First-principles data

Q: What does PBEsol give for N at an interstitial site (Nᵢ) in cubic BAs (q = +1) (remark: from a small supercell, whose images affect the defect strongly; rough, as an atom is too loosely held to be harmonic; rough, as its distortion may be an artifact of one k-point)?
A: The minimum principal value of the onsite force-constant tensor Φii of the nitrogen atom is 2.3 eV/Å², the on-site IFC of N (intermediate axis) is 22.6 eV/Å² and the on-site IFC of N (stiffest axis) is 45.3 eV/Å².

Task: estimate the HSE06 result for N at an interstitial site (Nᵢ) in 3C-SiC (neutral charge state with 1 unpaired electron) (remark: from a small supercell, whose images affect the defect strongly).
Answer: minimum principal value of the onsite force-constant tensor Φii of the nitrogen atom 4.0 eV/Å², on-site IFC of N (intermediate axis) 43.6 eV/Å² and on-site IFC of N (stiffest axis) 50.7 eV/Å²

Q: What does r²SCAN give for a N-for-O substitution (N_O) in bromellite (BeO) (q = -1)?
A: The minimum principal value of the onsite force-constant tensor Φii of the nitrogen atom is 29.6 eV/Å², the on-site IFC of N (intermediate axis) is 30.6 eV/Å² and the on-site IFC of N (stiffest axis) is 30.6 eV/Å².

Task: estimate the PBEsol result for a N-for-Sb substitution (N_Sb) in AlSb (space group F4̄3m) (neutral charge state).
Answer: onsite force constant Φii of the nitrogen atom along any direction 9.5 eV/Å²

Q: What does PBEsol give for a N-for-P substitution (N_P) in zinc-blende BP (space group F4̄3m) (neutral charge state)?
A: The onsite force constant Φii of the nitrogen atom along any direction is 18.9 eV/Å².

Task: estimate the HSE06 result for a N-for-O substitution (N_O) in MgO (space group Fm3̄m) (q = +1, 2 unpaired spins).
Answer: minimum principal value of the onsite force-constant tensor Φii of the nitrogen atom 6.8 eV/Å², on-site IFC of N (intermediate axis) 6.8 eV/Å² and on-site IFC of N (stiffest axis) 11.0 eV/Å²